Simulation summary

Task: estimate the DFT-PBE result for a 2D sheet of HfSe2.
Answer: electron affinity (EA) 4.94 eV

Q: What does DFT-PBEsol give for a 2D sheet of Bi2GeTe4?
A: The electron affinity (EA) is 4.22 eV.

Task: estimate the DFT-PBE result for a 2D sheet of S6SnTiZr (using the ZrTiSnSe6 cell parameters).
Answer: electron affinity (EA) 5.63 eV

Task: estimate the DFT-HSE06 result for a 2D sheet of Ga2SeTe (biaxial strain ε∥ = +0.5%) (remark: doubtful).
Answer: electron affinity (EA) 4.14 eV